First-principles data

According to HSE06+SOC, GaAs/In₀.₁₂₅Ga₀.₈₇₅As₀.₃₇₅P₀.₆₂₅ grown on GaAs(001) has an electron barrier from GaAs into In₀.₁₂₅Ga₀.₈₇₅As₀.₃₇₅P₀.₆₂₅ of 0.199 eV, a hole barrier from GaAs into In₀.₁₂₅Ga₀.₈₇₅As₀.₃₇₅P₀.₆₂₅ of 0.201 eV, a calculated bandgap of GaAs of 1.30 eV and a calculated bandgap of In₀.₁₂₅Ga₀.₈₇₅As₀.₃₇₅P₀.₆₂₅ of 1.70 eV.
According to r2SCAN+rVV10, P6/mmm TaB2(10-11) on Fddd RuAl2(111) has a minimum interfacial distance of 2.12 angstrom and an interfacial dipole energy of 0.190 eV.
At the r2SCAN+rVV10 level, a film of Ge(110) (Fd3̄m) on Sb₂S₃(100) (Pnma) shows an interface separation energy of 0.717 J/m², a minimum interfacial distance of 2.27 angstrom and an interfacial dipole energy of 0.418 eV.
According to r2SCAN+rVV10 with HSE06 band edges, GdTaO₄(001) (P2/c) with a K(100) (Im3̄m) overlayer (remark: this method failed a lab check: a barrier's change between two metals on one substrate; 4f levels left out) has an n-type Schottky barrier height of 0.387 eV and a p-type Schottky barrier height of 5.22 eV.
At the r2SCAN+rVV10 level, I4/mcm W2B(101) on R-3m BaSiF6(11-20) (remark: this method failed a lab check: work of separation) shows an interface separation energy of 0.646 J/m².
At the r2SCAN+rVV10 level, a film of ZrSiS(001) (P4/nmm) on GeS(001) (Pnma) (remark: this method failed a lab check: work of separation) shows an interface separation energy of 0.481 J/m².
At the r2SCAN with HSE06 band edges level, a Pt/GaSb(100) Schottky contact (remark: this method failed a lab check: a barrier's change between two contacts on one III–V crystal; this method failed a lab check: a barrier's change between two nitrides or other such compounds on Si or Ge) shows an n-type Schottky barrier height of 0.447 eV and a p-type Schottky barrier height of 0.0903 eV.
At the r2SCAN+rVV10 level, I41/amd ScVO4(110) on Pmn21 Cu2CdSiS4(110) shows an interface separation energy of 0.453 J/m², a minimum interfacial distance of 2.12 angstrom and an interfacial dipole energy of 0.0871 eV.
According to r2SCAN+rVV10, W(110) on top of ThO₂(110) (fluorite type) (remark: this method failed a lab check: a work of adhesion's change between two substrates) has a work of interfacial separation per unit area of 1.59 J/m², a work of adhesion (limited to the metal's work of cohesion) of 1.59 J/m² and a Young contact angle θY of 126 °.
At the HSE06+SOC level, ZnO/Mg₀.₁₂₅Zn₀.₈₇₅O grown on ZnO(101̄0) (remark: this method failed a lab check: barrier for holes) shows a hole barrier from ZnO into Mg₀.₁₂₅Zn₀.₈₇₅O of 0.105 eV.
At the r2SCAN+rVV10 with HSE06 band edges level, Ibam SiS2(010) on Fd-3m Si(110), fit 3 shows a hole barrier from SiS₂ into Si of -1.87 eV and an electron barrier from Si into SiS₂ of 0.895 eV.
According to r2SCAN+rVV10 with HSE06 band edges, a film of CuGaSe₂(101) (I4̄2d) on PbF₂(110) (Fm3̄m) has a hole barrier from CuGaSe₂ into PbF₂ of 3.07 eV and an electron barrier from PbF₂ into CuGaSe₂ of -0.993 eV.
At the r2SCAN+rVV10 level, a bilayer with MoS₂ on top of Bi₂Te₂Se shows an areal binding energy of 15.5 meV/Å^2, a vertical distance between the layers of 3.49 angstrom and an interface dipole potential step of 0.0743 eV.
At the r2SCAN+rVV10 with HSE06 band edges level, P4/nmm ThOS(001) on Pm-3m SrTiO3(100) shows a hole barrier from ThOS into SrTiO₃ of -0.352 eV and an electron barrier from SrTiO₃ into ThOS of -1.84 eV.
At the r2SCAN+rVV10 level, a film of MgS(100) (Fm3̄m) on ZnS(110) (F4̄3m) shows an interface separation energy of 0.694 J/m², a minimum interfacial distance of 2.49 angstrom and an interfacial dipole energy of -1.14 eV.
According to r2SCAN+rVV10, a film of Zr₅Si₃(101̄0) (P6₃/mcm) on LaOCl(001) (P4/nmm) (remark: this method failed a lab check: work of separation) has an interface separation energy of 0.933 J/m².